Simulation summary

HSE12s+SOC gives ScPdAuSn (F-43m, #216) (in the unit cell of ScPdCuSn) a near-Fermi-level density of states (DOS, window half-width ≈ 0.2 eV) of 0.274 states/eV per atom and an average v_F of 7.674 10⁵ m/s.